Computed values

| Crystal | Space group | System | Method | Remark | Formation energy [eV/atom] |
|---|---|---|---|---|---|
| In3Al2NSb4 | R3m | - | HSE06 | doubtful: it includes the strain energy of another functional's geometry | -0.05 |
| Ti₅Pd | P4/mmm | - | vdW-DF-cx | doubtful: it includes the strain energy of another functional's geometry | -0.19 |
| MgCu₂WO₆ | R3 | - | r²SCAN | - | -1.75 |
| W2Ru3Ir3 | P-6m2 | - | HSE06 | - | -0.36 |
| PbSnSe2 | P4/nmm | - | GAM | - | -0.38 |
| CsKSn₂O₃ | C2 | - | r²SCAN | - | -1.56 |
| YZrB₄ | P6/mmm | 2/2 superlattice | r2SCAN+rVV10 | - | -0.88 |
| Sc3CuAl2 | P4/mmm | - | GGA-PBEsol | - | -0.40 |
| In₃AsSb₂ | P-4m2 | - | r2SCAN+rVV10 | doubtful: it includes the strain energy of another functional's geometry | -0.23 |
| Mg2Sc2Ag3Zn | P-4m2 | - | LDA | - | -0.34 |
| InAl2P2As | P3m1 | - | GGA-PBEsol | - | -0.38 |
| Cs3RbBr3I | Amm2 | - | GGA-PBEsol | - | -1.84 |
| Ta3TiC2Sn2 | P3m1 | - | optB88-vdW | doubtful: it includes the strain energy of another functional's geometry | -0.48 |
| SrScPt2Ga2 | P-3m1 | - | r²SCAN | - | -1.06 |
| Ru3Ni2 | Cmmm | - | HSE06 | - | 0.30 |
| Yb₂Ag₃RuSi₄ | C222 | - | PET-OMat-S (machine-learned potential) | - | -0.44 |
| Pb₄Mg₃Se₂Te₅ | R3m | - | HSE06 | - | -0.64 |
| Ga₃Al₃P₅As | P3m1 | - | WC | doubtful: it includes the strain energy of another functional's geometry | -0.47 |
| Sn₃Ge₆Si | R3m | - | GGA-PBEsol | - | 0.06 |
| Pb₃ZnSe₂Te₂ | R-3m | - | r²SCAN | - | -0.47 |
| YNiSb | F-43m | - | SCAN | doubtful: it includes the strain energy of another functional's geometry | -1.01 |
| BaMgF2 | R-3m | - | LDA | - | -2.81 |
| MgPt₃Ag₂ | P-3m1 | - | r²SCAN | - | -0.23 |
| In₂GaAl₃As₆ | P3m1 | - | GGA-PBEsol | - | -0.30 |
| ZrPb₂ | Cmcm | - | MACE-MPA-0 (machine-learned potential) | - | -0.04 |
| SrAgZnSi₂ | I-4m2 | - | OFR2 | - | -0.35 |
| Ti₃Te₅Se | R3 | - | r2SCAN+rVV10 | - | -0.91 |
| Ba₃PtAu₂As₃ | R32 | - | OFR2 | - | -1.04 |
| CoPt₅Ni₂ | I4/mmm | - | LDA | doubtful: it includes the strain energy of another functional's geometry | -0.01 |
| BaSbAs | P3m1 | - | AM05 | - | -0.72 |
| Ba₂Zn₄AlGaPb₂ | Amm2 | - | GGA-PBEsol | - | -0.29 |
| CrAu₅ | Pmmm | - | r²SCAN | - | -0.06 |